Simulation summary

| Formula | Space group | System | Method | Remark | Result |
|---|---|---|---|---|---|
| TiN(111), with a full layer of NH in the places of the next N | - | Ta atom (in C8H24N4Ta; bonded to 4 N, and to N of the surface) of the adsorbed product of the step N-H* + Ta(NMe2)5 → N-Ta(NMe2)4* + HNMe2, coverage 1.08 per nm² | r2SCAN on r2SCAN+rVV10 geometries | an idealized termination; the product may have lower forms | atoms-in-molecules (AIM) charge on Ta in the ground state 2.54 e; net Bader charge of the core-ionized tantalum atom, core-hole charge included 2.17 e; Bader electron gain ΔN of the adsorbate in response to core ionization (overestimates the transferred charge) 0.96 |
| one Ta atom on a free-standing 1H-MoSe2 monolayer with an Se tetravacancy, two adjacent sites vacant in both the top and bottom faces | - | - | rev-vdW-DF2 on r2SCAN+rVV10 geometries | not checked against measurements; a trap on the path costs more to leave; leaving the opening costs more | out-of-plane migration barrier through the layer from the landing site 0.39 eV |
| surface reaction SiH3SiHSiH2_ads → SiH3SiH_ads + SiH2_ads at the Co/Si-terminated (110) surface of CoSi2 | - | - | rev-vdW-DF2 | this method missed its lab check; the saddle has no imaginary mode on a rigid slab; the barrier may be too low, as DFT didn't follow the whole path | forward activation barrier from the adsorbed reactant 0.24 eV |
| bilayer of GaSe-type GaInS2 (S-Ga-In-S from the bottom) on SnSe2 in AbC BaaB stacking | - | sites labeled bottom to top, uppercase for anions and lowercase for cations, strained to the same lattice parameter | optB86b-vdW | not checked against measurements | ΔV (top vacuum − bottom vacuum) -320.3 mV; interlayer shear mode (SM) frequency for rigid layers 14.9 1/cm; rigid-layer breathing mode frequency 26.2 1/cm |
| zinc-blende CdTe | F-43m | Ir on Cd's site | HSE06 | spin-orbit coupling matters here, and is left out; less sure for a partly filled d or f shell; a charge may not be stable | (2+/+) charge transition level above the VBM 0.14 eV; (2+/+) charge transition level below the CBM 1.44 eV; (+/0) charge transition level above the VBM 0.20 eV; (+/0) charge transition level below the CBM 1.38 eV |
| molybdenum nitride MoN | No. 62 | one F atom captured by the N monovacancy | r2SCAN | not checked against measurements | common logarithm of the vacancy content per matrix atom that puts half of the F in F–vacancy complexes at 100 °C -50.8; common logarithm of the vacancy content per matrix atom that puts half of the F in F–vacancy complexes at 400 °C -28.5; common logarithm of the vacancy content per matrix atom that puts half of the F in F–vacancy complexes at 800 °C -18.2 |
| reaction Ni(CH2CHCH2)(Cp)* → Ni(cyclo[CCHCHCHCH])(CH2CHCH2)* + H* on Ni/Si-terminated NiSi(111) precovered with 1.7 CH2CHCH2 per nm² | - | periodic surface cell of 1.16 square nanometres | optB88-vdW//rev-vdW-DF2 | the same calculation in rev-vdW-DF2 missed its lab check on clean surfaces' barriers; the barrier may be far too high, as the path may not begin at the reactant's lowest pose | forward activation barrier from the adsorbed reactant 1.05 eV; apparent activation energy relative to the gas-phase reactant -0.96 eV |
| formation of CrO2Cl and SiH3Cl from CrO2Cl2 and SiH3 via gas-phase abstraction | - | - | transition-state theory with Eckart tunneling on CCSD(T)//ωB97X-D3(BJ) | not checked against measurements; overstated, as the saddle lies below the reactants; its basis overbinds saddles with such heavy atoms, so the barrier is probably too low | decadic logarithm of the reaction rate constant in cm³ per molecule per second at 100 °C in the high-pressure limit -14.5; decadic logarithm of the reaction rate constant in cm³ per molecule per second at 200 °C in the high-pressure limit -14.2; decadic logarithm of the reaction rate constant in cm³ per molecule per second at 300 °C in the high-pressure limit -13.9; decadic logarithm of the reaction rate constant in cm³ per molecule per second at 400 °C in the high-pressure limit -13.7 |
| zinc-blende GaP | F-43m | Re on Ga's site, net spin 0 μB at charge 0 and 1 μB at charge -1 | HSE06 | from an extrapolated curve; such barriers missed their lab check, and real ones can be far lower | classical electron-capture energy barrier from the crossing of the configuration-coordinate curves, initial charge 0 0.15 eV |
| aluminum antimonide AlSb | No. 216 | Au_Al at the Al core of the 90° Shockley partial dislocation, Burgers vector 1/6⟨112⟩, line along ⟨110⟩, glide plane (111), core structure: glide set, with the double-period reconstruction, one defect per 17.5 Å of line | HSE06 on r2SCAN geometries | the same calculation in r2SCAN missed its lab check in Si | defect–dislocation binding energy at E_F = E_V + 0.37 eV, positive for attraction 1.95 eV; defect–dislocation binding energy at E_F = E_V + 1.15 eV, positive for attraction 0.57 eV |
| rock salt Al0.67Sc0.33N with As on 2.08% of the anion sites | - | stress-free, Al32Sc16N47As SQS supercell, one configuration | HSE06 on r2SCAN+rVV10 geometries | the same calculation in r2SCAN+rVV10 missed its lab check | E − E_wz 171.3 meV per formula unit |
| α-quartz GeO2 | - | aluminum-aluminum pair (Al_Ge–Al_Ge), ground-state structure at each charge state q | r2SCAN | the supercell may bias an open shell's anisotropy; not checked against measurements | sensitivity of the defect formation energy to biaxial tensile strain in the (001) plane, charge state -1, electron chemical potential at the VBM -52 meV/%; minimum ∂E_form/∂ε over orientations, uniaxial tension along [100] with lateral relaxation, charge state -1, Fermi level at E_v -26 meV/%; maximum strain derivative of the defect formation energy over orientations, uniaxial tension along [100], charge state -1, Fermi level at the VBM -12 meV/% |
| vanadium nitride VN | No. 187 | osmium atom occupying a nitrogen lattice site, Δμ_i ≤ 0 and vacancy E_f ≥ 0 as the only bounds on the rich limits, no limits from other compounds | PBEsol on r2SCAN geometries | not checked against measurements | solution energy of Os under V-rich conditions, relative to bulk Os 8.61 eV; solution energy of Os under N-rich conditions, relative to bulk Os 11.36 eV |
| gas-phase dissociative electron attachment e⁻ + LaH(OiPr)2 → LaH(OiPr)⁻ + OiPr | - | - | B2GP-PLYP-D3(BJ)//ωB97X-D3(BJ) | not checked against measurements | minimum energy thermochemically required for the reaction at 0 K 4.25 eV |
| clean Rh(111) | - | band of the symmetric C-H stretch of CH3 bonded to O (one mode per cell) at the reacting site before the step OMe* → O* + CH3* (earlier: OMe is adsorbed alone), slab model with a cell area of 1.0 nm² | rev-vdW-DF2 | such values missed their lab check in r2SCAN+rVV10 | harmonic normal-mode frequency 2922 1/cm |
| α-cristobalite SiO2(101) bearing 4.9 single silanols per nm² plus 4.9 added HCl per nm² | - | one impact of a neutral 25 eV Ar atom, along the surface normal, aiming point 0.1 Å from the uppermost Si atom, trajectory missing Cl 2.3 Å above the top by 1.42 Å and H 0.8 Å above the top by 0.07 Å, 0 K slab | r2SCAN molecular dynamics | not checked against measurements; one trajectory, not a mean | exit angle of the HCl (loose before the impact) ejected from the front (from the normal, the lower of its 2 distinct values) 9 degrees; exit angle of the HCl (loose before the impact) ejected from the front (from the normal, the higher of its 2 distinct values) 30 degrees; exit angle of the scattered Ar from the surface normal 50 deg; angular deflection of the scattered argon from its initial direction 130 deg |
| (010)-oriented 180° domain boundary in polar orthorhombic ZrO2, space group Pca2_1 | - | Pbca-like wall (tetragonal pattern reversed, polar layers in register), +1% biaxial strain across the polar axis | HSE06 on r2SCAN+rVV10 geometries | not checked against measurements | areal energy density of the domain wall 21.8 mJ/m² |
| the reaction Ir(hfac)(CO)2(g) + 1/4 CH3OH(g) → Ir(s) + Hhfac(g) + 9/4 CO(g) | - | Hhfac: hexafluoroacetylacetone (enol), hfac: hexafluoroacetylacetonate | rev-vdW-DF2 | this method missed its lab check, putting depositions too far uphill | E_elec(products) − E_elec(reactants) 1.48 eV; free energy of reaction, ΔG_r, at 200 °C and a partial pressure of 1 bar for each gas -0.14 eV; free energy of reaction, ΔG_r, at 300 °C and a partial pressure of 1 bar for each gas -0.44 eV; free energy of reaction, ΔG_r, at 400 °C and a partial pressure of 1 bar for each gas -0.74 eV |
| zincblende GaAs | No. 216 | silicon-vacancy pair (Si_Ga–V_Ga), ground-state structure at each charge state q | HSE06 | - | algebraically smallest eigenvalue of P_ij, the elastic dipole tensor, in the -2 charge state with E_F at the valence-band edge (positive if the crystal expands) -9.3 eV; P_2 (principal elastic dipole components ordered P_1 ≤ P_2 ≤ P_3, positive = expansive), q = -2, E_F = E_VBM -8.9 eV; largest eigenvalue of the defect force-dipole tensor at charge -2, with the Fermi level at the valence band edge (positive when the defect expands the lattice) -7.7 eV |
| an N dangling bond (backed by two Si) with added F near the interface of Si3N4 on the polar faces of Al0.25Ga0.75N | - | 1.8 Å into the amorphous Si3N4 from interface 2, the N face, (000-1), of Al0.25Ga0.75N against Si3N4 | HSE06 | one site in one model | net spin moment, q = -1 1 Bohr magnetons; nearest-neighbour distance of the F atom (F–N), q = -1 1.441 Å; IAO charge of the F atom, charge state -1 -0.23 e; largest atomic Hirshfeld spin population, on Si, charge state -1 0.44 Bohr magnetons |
| amorphous In-Ga-O with In:Ga = 3:1 | - | O atom (bonded to 4 In; 3.55 Å from the defect) at an O vacancy (charge +2; the missing O was bonded to 4 In; nearest metals In at 2.1 Å, In at 2.2 Å, In at 2.4 Å, In at 2.6 Å and In at 3.5 Å) | HSE06 on r2SCAN geometries | such values missed their lab check; a learned potential made the glass; the structure isn't a minimum in HSE06 | ¹⁷O NMR quadrupolar coupling parameter C_Q -1.93 MHz |
| zincblende ZnS | No. 216 | scandium atom occupying a zinc lattice site, ground-state structure at each charge state q | r2SCAN | not checked against measurements | relaxation volume ΔV_rel of the 0 charge state 11.9 Å3; min. slope of formation energy vs. (001) biaxial tensile strain across orientational variants of the defect, charge 0 -58 meV/%; upper bound over defect orientations of the formation energy change per unit tensile biaxial strain in the (001) plane, defect charge 0 -25 meV/%; strain derivative of the defect formation energy for uniaxial stress along [110] (tensile strain positive), charge state 0, minimum over defect orientations -30 meV/%; dE_f/dε for uniaxial stress ∥ [110] (ε > 0 in tension, q = 0, max. over orientations) -13 meV/% |
| zinc oxide ZnO | No. 186 | wurtzite phase, tensile loading along [2-1-10] at a fixed pressure of −2 GPa, remaining stresses relaxed, stress and strain measured from the hydrostatically loaded crystal | PBEsol | not checked against measurements | theoretical tensile strength, taken at the first true-stress peak 17.6 GPa; engineering tensile strain at peak stress 20 % |
| fluorinated In2O3(111) surface of the bixbyite phase at a F coverage of 3.4 nm⁻² | - | ligand transfer F* + HCl → Cl* + HF, which hands Cl to a top In atom (originally bonded to 3 O and 3 F), in-plane supercell area: 1.78 nm2 | rev-vdW-DF2//r2SCAN+rVV10 | r2SCAN+rVV10 missed its lab check on barriers; a barrierless path may exist; the reagent may bind far more strongly at the surface's O | E_a from the adsorbed state 0.36 eV; max_(i<j) (E_j − E_i) along the reaction path, including desorption 0.91 eV |